DFT results

compound & space group & case & theory & work function Φ [eV] & experiment \\
\hline
Ca-Al-Bi compound Ca5Al2Bi6 & Pbam, #55 & (1 2 0) face, terminated by Ca over CaBi & r²SCAN+rVV10 & 3.52 & - \\
hcp dysprosium & P63/mmc, #194 & (10-10) face, terminated by Dy over Dy & r2SCAN & 3.32 & Dy (A3 (hcp), P63/mmc): work function 3.09 eV (thermionic) \\
Ta2S & Pbcm & (100) surface, ending in 2 S over Ta & r2SCAN & 4.27 & - \\
C15b Ni4MgLa & - & (1 1 0) face, terminated by half a layer of Ni over LaMgNi2 & r2SCAN & 3.60 & - \\
Sr2Zn4Ga3Sn & P-4m2 & (100) surface, ending in SrZn2Ga2 over SrZn2GaSn & r2SCAN & 3.75 & - \\
A15 Nb3Si & - & (1 0 0) face, terminated by Nb2Si over Nb & r2SCAN & 3.98 & - \\
HfTaCr4 & F-43m & (111) surface, ending in 3 Cr over Ta & r2SCAN & 4.99 & - \\
Y3Zn4Si4 (yttrium zinc silicide) & Immm, #71 & (1 0 0) face, terminated by Y3Zn4Si4 over Y3Zn4Si4 & r2SCAN & 4.09 & - \\